DFT results

InAlCu4Sc6 (space group I4/mmm, #139)
functional: HSE06
average volume per atom: 18.6 A^3/atom

Pt3NiCo5 (space group P31m, #157)
functional: PET-OMat-S (machine-learned potential)
compression modulus: 209 GPa

CuIrHf (space group Cmcm, #63), (010) plane strained biaxially by -0.8%
functional: AM05
D(E) averaged from about 0.2 eV below to about 0.2 eV above E_F: 0.555 states/eV per atom
strain energy per atom: 2.004 meV atom⁻¹
mean in-plane normal stress in the tension-positive convention: -2.437 GPa

Sc4Mn5RuSn2 (space group C2/m)
functional: PBEsol
formation energy per atom: -0.08 eV per atom

W4VTa3 (space group P4/mmm, #123)
functional: HSE06
formation energy per atom: -0.07 eV per atom

Ge13C (space group I-4m2), -2% biaxial strain in the (001) plane
functional: HISS
strain energy per atom: 9.310 meV atom⁻¹
mean in-plane normal stress in the tension-positive convention: -3.721 GPa

VTaN2 (space group P-6, #174)
functional: PBEsol
remark: doubtful
300 K lattice-scattering resistivity in the basal plane: 35.05 uOhm cm
c-axis resistivity due to electron-phonon scattering at 300 K: 59.30 uOhm cm
e-ph coupling constant: 0.236
mean free path of electrons at 300 K: 10.58 nm

HfBa2OS3 (space group Immm, #71)
functional: HSE06
computed E_g (direct): 2.618 eV
reciprocal of the direction-averaged inverse hole effective mass: 0.631 m_0
Voigt–Reuss–Hill shear modulus: 38.87 GPa
aggregate Young's modulus Y (VRH): 99.06 GPa
Hill-averaged Poisson ratio: 0.274
longitudinal sound speed in the polycrystalline material: 4.746 km/s